harmonic transition-state theory on RPBE//rev-vdW-DF2 predicts that the Br-transfer step from adsorbed SiBr3CH3 to the Mo(110) surface, SiBr3CH3* → SiBr2CH3* + Br* (remark: further bonds break past the saddle; the reactant is unbound in this method, so this means little) has a log10 k_fwd (s⁻¹) at 200 °C of 12.4, a log10 k_fwd (s⁻¹) at 300 °C of 12.5 and a log10 k_fwd (s⁻¹) at 400 °C of 12.6.
harmonic transition-state theory on r2SCAN+rVV10//rev-vdW-DF2 gives B2(a) → 2 B(a) over Ru(0001) (remark: the same calculation in rev-vdW-DF2 missed its lab check on barriers) a log10 k_fwd (s⁻¹) at 200 °C of 6.1, a log10 k_fwd (s⁻¹) at 300 °C of 7.3, a log10 k_fwd (s⁻¹) at 400 °C of 8.2 and a 300 °C reverse rate constant per site at unit coverages, log10(k/s⁻¹) of 7.3.